DFT results

Task: estimate the r2SCAN meta-GGA result for Cu2MgMn3O8 (P4332).
Answer: magnetic moment at the Cu site -0.11 μB and magnetic moment at the Mn site 2.64 μB

Task: estimate the HSE06 hybrid DFT result for a missing nitrogen atom in C10H12CdN4O4 (P-1) (site multiplicity 2, Wyckoff letter i, coordinates 0.23, 0.12, 0.24).
Answer: (0/1+) defect level above the top of the valence band 0.73 eV, (0/1+) defect level below the bottom of the conduction band 4.20 eV, (1−/0) defect level above the top of the valence band 2.51 eV and (1−/0) defect level below the bottom of the conduction band 2.42 eV

Q: What does r2SCAN meta-GGA give for the (010) surface of Co6Al5Si (Cmmm) (ending in Co2Al2 over Co2AlSi)?
A: The magnetic moment within the atomic spheres of the uppermost Co atoms is 0.99 μB.

Task: estimate the r2SCAN+rVV10 result for rock-salt PbSe (Fm-3m).
Answer: theoretical minimum direct band gap 0.56 eV and theoretical band gap with SOC 0.00 eV
Experiment gives it a smallest direct gap of 0.29 eV (rocksalt, 300 K, direct) and a band gap of 0.26 eV (NaCl type, at L).

Q: What does HSE06 hybrid DFT give for CaCu2O3(110) (Pmmn) (top layer half a plane of O, then Cu, O and Ca, from the bulk band edges)?
A: The ionisation energy is 6.5 eV.

Task: estimate the r2SCAN with HSE06 band edges result for BiBO3 (bismuth orthoborate) (P21/c).
Answer: p-type doping limit above the VBM 0.81 eV

Q: What does r2SCAN with HSE06 band edges give for oxygen on the nitrogen site in Ca3AsN (Pnma) (growth conditions giving the lowest defect formation energy) (remark: further charges may be stable)?
A: The formation energy E_f of the defect with charge +1 for a Fermi level at the top of the valence band is -1.18 eV and the formation energy E_f of the defect with charge 0 for a Fermi level at the top of the valence band is 0.51 eV.

Task: estimate the r2SCAN with HSE06 band edges result for a carbon antisite on the aluminum site in hexagonal Al4SiC4 (Wyckoff position 2a at (0, 0, 0), chemical potentials most favourable to the defect) (remark: further charges may be stable).
Answer: formation energy E_f of the defect with charge +1 for a Fermi level at the top of the valence band 1.81 eV

Q: What does r2SCAN with HSE06 band edges give for lithium on the strontium site in SrAl2Sb2O7 (R32) (remark: further charges may be stable)?
A: The (1−/0) defect level above the top of the valence band is 1.24 eV and the (1−/0) defect level below the bottom of the conduction band is 3.14 eV.

Task: estimate the r2SCAN meta-GGA result for Li2MgIr(110) (P-43m) (top layer half a plane of Li, then Li4Mg2Ir2).
Answer: electron work function 3.3 eV

Q: What does r2SCAN meta-GGA give for vacancy-assisted diffusion of substitutional boron on carbon sites in C (carbon) (Fd-3m) (diamond-cubic, -2 charge state, unpaired electrons: 1)?
A: The migration barrier in all three dimensions is 3.53 eV and the energy at the top of the highest solute-atom jump is 0.97 eV.

Q: What does r2SCAN meta-GGA give for the (100) surface of GdCu4In (F-43m) (ending in half a plane of Gd over 2 Cu)?
A: The direction-averaged surface stress (tensile positive) is 1.6 N/m.